Simulation summary

rev-vdW-DF2 run on α-cristobalite SiO2(101) with 4.9 single silanols per nm², band of the O-H stretch of weakly hydrogen-bonded OH bonded to In and Si (one mode per cell) at the reacting site before the step In-O-H* + HfCl4 → In-O-HfCl3* + HCl (earlier: InMe3 binds at O-H and loses Me as CH4, then H2O replaces the grafted group's Me with OH, releasing CH4 (twice)), 1.6 nm² cell (remark: such values missed their lab check in r2SCAN+rVV10) finished: harmonic wavenumber = 3428 cm-1
HSE06 at r2SCAN's lattice run on wurtzite gallium(III) nitride (P63mc), B(Ga)–Ca(Ga), charge -1, Cs symmetry, local vibrational mode: the 3rd highest of 8 found about its light atoms, mostly of atoms other than the defect's B (remark: the structure may be metastable in r2SCAN) finished: harmonic wavenumber = 825 cm-1
rev-vdW-DF2 run on hydroxylated α-Al2O3(0001) slab bearing 15.3 bridging OH per square nanometer of surface, band of the antisymmetric Si-C stretch of CH3 bonded to Si (mixed with the Al-O stretch of OH bonded to two Al; 2 modes per cell) at the reacting site before the step O-SiMe3* + Al2Me6 → O-Al2Me5* + SiMe4 (earlier: SiMe3(NMe2) binds at O-H and loses NMe2 as HNMe2), in-plane cell area of 1.4 nm² (remark: such values missed their lab check in r2SCAN+rVV10) finished: harmonic wavenumber (intensity-weighted mean) = 648 cm-1
rev-vdW-DF2 run on H-terminated Si(100)-(2×1) (one H per dimer atom), band of the Si-H stretch of SiH bonded to three Si (2 modes per cell) at the reacting site after the step Si-H* + CoCp2 → Si-C5H5* + CoH(C5H5), in-plane cell area of 1.2 nm² (remark: the product may have lower forms) finished: harmonic wavenumber (intensity-weighted mean) = 2113 cm-1
DFT (PBEsol) run on OH-covered monoclinic HfO2(-111) (2.3 terminal OH nm⁻², 2.3 bridging OH nm⁻²), band of the Hf-O stretch of OH bonded to Hf and Zr (one mode per cell) at the reacting site after the step O-H* + ZrCl4 → O-ZrCl3* + HCl, in-plane cell area of 1.3 nm² (remark: such values missed their lab check in r2SCAN+rVV10; the product may have lower forms; less sure, as it couples to atoms that were held) finished: harmonic wavenumber = 425 cm-1
r2SCAN+rVV10 run on Ru(0001) with no preadsorbed species, band of the torsion of CH3 bonded to three Ru (one mode per cell) at the reacting site after the step OMe* → O* + CH3* (earlier: OMe is adsorbed alone), in-plane cell area of 1.0 nm² (remark: such values missed their lab check in r2SCAN+rVV10; the product may have lower forms) finished: harmonic wavenumber = 484 cm-1, harmonic wavenumber with D in place of H = 343 cm-1
rev-vdW-DF2 run on β-Si3N4(0001) with NH2 and NH coverages of 6.0 and 6.0 nm⁻², band of the antisymmetric Si-N stretch of NH bonded to two Si (one mode per cell) at the reacting site after the step N-H* + HfBr4 → N-HfBr3* + HBr, in-plane cell area of 1.5 nm² (remark: such values missed their lab check in r2SCAN+rVV10; the product may have lower forms) finished: harmonic wavenumber = 947 cm-1
rev-vdW-DF2 run on Mo(110) with no preadsorbed species, band of the symmetric Mo-N stretch of N bonded to C and three Mo (mixed with the motion of the slab's own bonds; one mode per cell) at the reacting site after the step NMe2* → NMe* + CH3* (earlier: NMe2 is adsorbed alone), in-plane cell area of 1.1 nm² (remark: such values missed their lab check in r2SCAN+rVV10; the product may have lower forms) finished: harmonic wavenumber = 405 cm-1
RPBE at r2SCAN's lattice run on 4H-silicon carbide, C(Si)–Mg(Si), 4H polytype, charge +1, Cs symmetry, local vibrational mode: the 3rd highest of 4, mostly of atoms other than the defect's C, in a phonon gap (remark: its lab check passed, but had no case like this; the ground state's spin is unsure) finished: harmonic wavenumber = 676 cm-1